Simulation summary

## TaW2Re in F-43m
PET-OMat-S (machine-learned potential) results
formation energy per atom: -0.1 eV per atom

## Hf$_3$VCN$_3$ in Amm2
MACE-MPA-0 (machine-learned potential) results
formation energy per atom: -1.5 eV per atom

## KTlF$_4$ in I4/mcm
SevenNet-0 (machine-learned potential) results
formation energy per atom: -2.2 eV per atom

## La$_2$MgPb in P6$_3$/mmc
PBE results
remark: doubtful: it includes the strain energy of another functional's geometry
formation energy per atom: -0.2 eV per atom

## ordered In$_{0.8}$Ga$_{0.2}$P$_{0.8}$As$_{0.2}$ in Imm2
PBEsol results
remark: doubtful: it includes the strain energy of another functional's geometry
formation energy per atom: -0.2 eV per atom

## GaSb$_3$Se$_3$Te$_3$ in Cm
optB88-vdW results
remark: doubtful: it includes the strain energy of another functional's geometry
formation energy per atom: -0.2 eV per atom

## Co$_3$Ni$_2$Ge$_2$Si$_3$ in Cmmm
r²SCAN+rVV10 results
remark: doubtful: it includes the strain energy of another functional's geometry
formation energy per atom: -0.2 eV per atom

## PbCdSe$_2$ in R$\bar{3}$m
revPBE results
formation energy per atom: -0.6 eV per atom

## ScTaO$_4$ in P$\bar{4}$m2
PBE results
remark: doubtful: it includes the strain energy of another functional's geometry
formation energy per atom: -3.0 eV per atom

## ordered AuCl$_{0.5}$Br$_{0.5}$ in P4/mmm
PBE results
formation energy per atom: 0.4 eV per atom

## NiBe$_3$ in Pm$\bar{3}$m
PBEsol results
formation energy per atom: -0.3 eV per atom

## PdPtCu$_6$ in Fm$\bar{3}$m
RPBE results
formation energy per atom: -0.1 eV per atom

## Co$_2$GeS$_2$Se in P2$_1$
LDA results
remark: doubtful: it includes the strain energy of another functional's geometry
formation energy per atom: -0.5 eV per atom

## CsMnCrF6 in Imma
PBE+U results
formation energy per atom: -3.1 eV per atom

## BaSrZr2O6 in P4/mmm
PBEsol results
formation energy per atom: -3.4 eV per atom

## Pb$_2$ScTaO$_6$ in P4/mmm
SevenNet-0 (machine-learned potential) results
formation energy per atom: -2.4 eV per atom

## ordered Si$_{0.5}$Ge$_{0.5}$ in I$\bar{4}$m2
PET-OMat-S (machine-learned potential) results
formation energy per atom: 0.0 eV per atom

## Sr$_2$HfGeO$_6$ in Fm$\bar{3}$m
PBE results
formation energy per atom: -2.8 eV per atom

## ordered Ga$_{0.625}$Al$_{0.375}$N in P3m1
PET-OMat-S (machine-learned potential) results
formation energy per atom: -0.9 eV per atom

## YAlN$_2$ in P4/mmm
SevenNet-0 (machine-learned potential) results
formation energy per atom: -1.1 eV per atom

## RbTiOSe in Pmm2
MACE-MPA-0 (machine-learned potential) results
formation energy per atom: -1.6 eV per atom

## ordered SrHf$_{0.5}$Zr$_{0.5}$O$_3$ in Fm$\bar{3}$m
r2SCAN results
remark: doubtful: it includes the strain energy of another functional's geometry
formation energy per atom: -3.7 eV per atom

## SnNbGe$_2$ in Pmm2
PBE results
formation energy per atom: 0.4 eV per atom

## TiTaNbC$_3$ in I4mm
SevenNet-l3i5 (machine-learned potential) results
formation energy per atom: -0.7 eV per atom